DFT results

| Formula | Space group | Case | Theory | Remark | Theoretical band gap [eV] |
|---|---|---|---|---|---|
| MnFe2Al | I4/mmm | (100) in-plane biaxial strain of -1% | hybrid DFT (HSE06) | - | 0.28 |
| CaBe2CS | P3m1 | - | GW (G₀W₀@LDA) | - | 2.24 |
| Pb3Si5 | Cm | - | DFT-PBEsol | - | 0.00 |
| MnFe2Ga | I4/mmm | - | DFT (LDA) | - | 0.00 |
| Bi2Sb4Se2Te7 | C2/m | - | PBE0 | doubtful: the step to a band edge, which was taken from another method's bands, may not hold here | 0.48 |
| In2AlGaAs3Sb | Pmm2 | - | HSE03 | - | 0.79 |
| TiSn2 | I4/mcm | cell parameters taken from MnSn2 | DFT (r2SCAN) | - | 0.00 |
| Na2O | Pn-3m | - | MS2 | - | 0.74 |